DFT results

| Crystal | Symmetry | System | Functional | Remark | Result |
|---|---|---|---|---|---|
| ordered Mg₀.₅Zn₀.₅I₂ | P2/m | two-dimensional structure, 2-layer stack | HSE06@PBE | - | E_vac − E_CBM 3.87 eV |
| CdZn2Se3 | P3m1 | neutral Cd vacancy, 24-atom cell | DFT-PBEsol | doubtful: the moment doesn't fit the electron count, so bands are partly filled on this k-mesh | total spin moment per cell 0.778 Bohr magnetons; maximum local spin moment 0.172 Bohr magnetons |